Simulation summary

r²SCAN+U, scaled to measurement gives CaSeO$_4$·2H$_2$O (space group No. 15) a Mn²⁺ emission energy (r2SCAN+U) of 1.96 eV.
r²SCAN+U, scaled to measurement gives Mg3NF3 (space group Pm-3m) a Mn²⁺ emission energy (r2SCAN+U) of 1.88 eV.
r²SCAN+U, scaled to measurement gives RbCdPO$_4$ (space group No. 173) a Mn²⁺ emission energy (r2SCAN+U) of 2.35 eV.
r²SCAN+U, scaled to measurement gives CsCaPO$_4$ (cesium calcium phosphate) (space group No. 159) a Mn²⁺ emission energy (r2SCAN+U) of 2.53 eV.